Computed values

| Compound | Symmetry | Case | Theory | Remark | Result | experiment |
|---|---|---|---|---|---|---|
| tetragonal Mn$_{3}$Co$_{3}$Pt$_{2}$ | P4mm | ε$_{biax}$ = +2% in the (001) plane, all other strains zero | rVV10 | not the ground state | magnetization M 2.06 μB/atom | - |
| BaCo2Bi2O | P4/mmm | - | LAK | - | electronic DOS in a window of about ±0.2 eV centered on the Fermi energy 0.479 states/eV per atom; spin polarization P close to the Fermi level -17.47 %; highest spin magnetic moment among all atomic sites 2.151 μB | - |
| rhombohedral TiCrC$_{2}$ | R$\bar{3}$m | [0001] axis strained uniaxially by -2.4% | DFT (PBE) | - | atomic volume 9.1 A^3/atom | - |
| rock-salt AgCl | Fm-3m | -3% biaxial strain in the (111) plane | DFT (PBEsol) | - | frequency of the lowest Γ-point optical mode (negative values denote imaginary frequencies) 115.4 1/cm; average ε$_{∞}$ 5.604; zero-frequency electronic refractive index (directional average) 2.367; optical birefringence (extraordinary minus ordinary) 0.069 | unstrained AgCl (Fm-3m): electronic permittivity 3.9; unstrained AgCl (face centered cubic, Fm-3m): refractive index 1.98 (at 10000 nm) |
| magnesium scandium sulfide thiospinel | - | - | DFT (PBEsol) | - | heat of formation -1.82 eV/atom | - |
| monoclinic NaIn | C2/m | - | DFT (PBE) | - | shortest In–X distance (X any atom) 3.141 Å | - |
| trigonal SnGeSi$_{2}$O$_{8}$ | P3 | - | DFT (PBE) | - | atomic volume 18.3 A^3/atom | - |
| cubic BiSi$_{3}$ | Im$\bar{3}$m | ε$_{biax}$ = +2% in the (001) plane, all other strains zero | DFT (PBEsol) | doubtful | ⟨v$_{F}$⟩ 8.826 10⁵ m/s | - |
| PtMoSe$_{4}$ | - | isolated sheet | r2SCAN meta-GGA | - | electronic DOS in a window of about ±0.2 eV centered on the Fermi energy 0.760 states/eV per atom | - |
| trigonal B$_{2}$NP | P3m1 | [0001] axis strained uniaxially by +2% | DFT (PBEsol) | - | strain-induced change in total energy 6.736 meV per atom; uniaxial stress (+ tensile, − compressive) 12.18 GPa | - |
| monoclinic CaVAsO$_{6}$ | Cm | - | HSE06 hybrid DFT | - | computed energy gap 3.87 eV | - |
| L12-ordered CoPd$_{3}$ | - | at p = 4 GPa | WC | - | magnetization M 0.75 μB/atom | CoPd3 (phase not stated) at ambient pressure: saturation moment per atom 0.84 μB |